Calculated properties

Within Boltzmann equation in r2SCAN+U, NiNbO3 (P-1, triclinic) is found to have a proportion of κ_lat carried by intermode tunnelling at room temperature calculated with r2SCAN+U of 3.21 % and a mean phonon Γ/ω (r2SCAN+U, 300 K) of 2.0 %.
Within Boltzmann equation in r2SCAN+U, MgV2O5 (Cmcm, orthorhombic) is found to have a proportion of κ_lat carried by intermode tunnelling at room temperature calculated with r2SCAN+U of 6.81 % and a mean phonon Γ/ω (r2SCAN+U, 300 K) of 2.6 %.
MoO(PO4) (Cc, monoclinic) was studied in Boltzmann equation in r2SCAN+U, where its proportion of κ_lat carried by intermode tunnelling at room temperature calculated with r2SCAN+U equals 5.25 % and its mean phonon Γ/ω (r2SCAN+U, 300 K) equals 1.7 %.
LuWO4 (P2/c, monoclinic) was studied in Boltzmann equation in r2SCAN+U, where its proportion of κ_lat carried by intermode tunnelling at room temperature calculated with r2SCAN+U equals 4.53 % and its mean phonon Γ/ω (r2SCAN+U, 300 K) equals 2.1 %.
Cu5O2(AsO4)2 (P-1, triclinic) was studied in Boltzmann equation in r2SCAN+U, where its proportion of κ_lat carried by intermode tunnelling at room temperature calculated with r2SCAN+U equals 18 % and its mean phonon Γ/ω (r2SCAN+U, 300 K) equals 4.0 %.
Within Boltzmann equation in r2SCAN+U, monoclinic wolframite-type copper tungstate is found to have a proportion of κ_lat carried by intermode tunnelling at room temperature calculated with r2SCAN+U of 4.85 % and a mean phonon Γ/ω (r2SCAN+U, 300 K) of 1.8 %.
CaTa4VO12 (P1, triclinic) was studied in Boltzmann equation in r2SCAN+U, where its proportion of κ_lat carried by intermode tunnelling at room temperature calculated with r2SCAN+U equals 15.3 % and its mean phonon Γ/ω (r2SCAN+U, 300 K) equals 2.9 %.
CuMoO4-III (P-1) was studied in Boltzmann equation in r2SCAN+U, where its proportion of κ_lat carried by intermode tunnelling at room temperature calculated with r2SCAN+U equals 6.9 % and its mean phonon Γ/ω (r2SCAN+U, 300 K) equals 2.1 %.
Within Boltzmann equation in r2SCAN+U, PtVO3 (P-1, triclinic) is found to have a proportion of κ_lat carried by intermode tunnelling at room temperature calculated with r2SCAN+U of 2.93 % and a mean phonon Γ/ω (r2SCAN+U, 300 K) of 2.5 %.
NiTeO4 (P21/c, monoclinic) was studied in Boltzmann equation in r2SCAN+U, where its proportion of κ_lat carried by intermode tunnelling at room temperature calculated with r2SCAN+U equals 1.14 % and its mean phonon Γ/ω (r2SCAN+U, 300 K) equals 0.9 %.